Simulation summary

1. amorphous HfO2 on amorphous In2O3, Hf atom (bonded to 5 O at 1.90 to 2.17 Å; 3.1 Å from the defect's centre; 2.3 Å into the amorphous HfO2 from the interface) at an O vacancy with 2 La in place of 2 Hf beside it (charge 0; 1.6 Å into the amorphous HfO2 from the interface) in a stack: hybrid DFT (HSE06) (remark: one small model of the interface; includes a wider rearrangement of the stack) ground-state intrinsic atomic orbital charge q_IAO of Hf 1.56 e